InAl4As4Sb [I-4m2], on the lattice of GaAl4As4Sb / GGA-PBEsol (remark: doubtful) / static dielectric constant ε0: 12.5
TcKRb2O4 [I-4] / r²SCAN+D3(BJ) / static dielectric constant ε0: 7.9
AlSnCsF6 [P1] / GGA-PBEsol / static dielectric constant ε0: 15.1
chalcopyrite NaPN2 / GAM / static dielectric constant ε0: 9.9
LaFrO2 [P6_3/mmc] / r²SCAN / static dielectric constant ε0: 22.4
RbAsF4 [C2] / GGA-PBEsol / static dielectric constant ε0: 6.8
Zn3SnTeSe3 [Pm] / GGA-PBEsol / static dielectric constant ε0: 14.4
YIn3Sc3N7 [R3m] / GGA-PBEsol / static dielectric constant ε0: 45.0
NbTl2FrS4 [I-42m], +1.6% uniaxial strain along [110], other dimensions held / GGA-PBEsol / static dielectric constant ε0: 16.5
SnAl4SiSe2 [I-4] / r²SCAN+D3(BJ) / static dielectric constant ε0: 12.7
Nb2LiNaO6 [R3] / r²SCAN+D3(BJ)-ATM / static dielectric constant ε0: 18.0
Cs2PtI2Br2 [Pmm2] / GGA-PBEsol / static dielectric constant ε0: 5.6
CaB2HfO6 [R-3c], -2.4% biaxial strain in the (0001) plane / r²SCAN / static dielectric constant ε0: 10.3
CuAuCs4As2 [C2/m] / r²SCAN (remark: doubtful) / static dielectric constant ε0: 12.3
zinc-blende BeSe, +0.5% biaxial strain in the (001) plane / LDA / static dielectric constant ε0: 7.6
ilmenite-type ZnSiO3 [R-3] / r²SCAN / static dielectric constant ε0: 12.4